Calculated properties

Within SCAN+rVV10, CsRbAuSb (space group P21/m) is found to have a hole conductivity effective mass (directional harmonic mean) of 1.150 m0.
Sn2BiNbO6 (space group R3, #146) was studied in r²SCAN+rVV10, where its hole conductivity effective mass (directional harmonic mean) equals 0.607 m0.
Within DFT-r2SCAN, NaFeO6I (space group P312) is found to have a hole conductivity effective mass (directional harmonic mean) of 2.541 m0 and a max. atomic spin moment m_s of 1.732 μB.
ordered ZnSe0.4Te0.6 (space group R3m, #160) was studied in DFT-PBEsol, where its hole conductivity effective mass (directional harmonic mean) equals 0.202 m0, its polycrystalline shear modulus in the Voigt-Reuss-Hill approximation equals 25.33 GPa, its E_VRH equals 65.88 GPa, its elastic modulus C11 equals 94.31 GPa and its elastic modulus C12 equals 37.74 GPa.
Within DFT (LDA), InGa5Se5S (space group Cm, #8) is found to have a hole conductivity effective mass (directional harmonic mean) of 0.224 m0.
Within vdW-DF2, Li4CaN2 (space group I41/amd) is found to have a hole conductivity effective mass (directional harmonic mean) of 3.086 m0.
Na2PbGeTeSe3 (space group Cm, #8) was studied in r²SCAN+rVV10, where its hole conductivity effective mass (directional harmonic mean) equals 0.684 m0 and its mixing enthalpy with respect to Cm Na2PbGeSe4 and Cm Na2PbGeTe4 equals 0.421 meV atom⁻¹.
Within DFT-r2SCAN, KAlSi (space group P-6m2) is found to have a hole conductivity effective mass (directional harmonic mean) of 0.449 m0.
ordered Rb1.5K0.5S (space group P-4m2, #115) was studied in PBEsol+D3, where its hole conductivity effective mass (directional harmonic mean) equals 2.381 m0.
Within DFT-r2SCAN, CdZrPbO5 (space group P-1, #2) (remark: doubtful) is found to have a hole conductivity effective mass (directional harmonic mean) of 2.514 m0.
Within MGGAC, NaSbO2 (space group C2/c, #15) is found to have a hole conductivity effective mass (directional harmonic mean) of 0.977 m0.
Within DFT-PBEsol, Sn2Cd2ZnTe5 (space group R3m) is found to have a hole conductivity effective mass (directional harmonic mean) of 0.396 m0.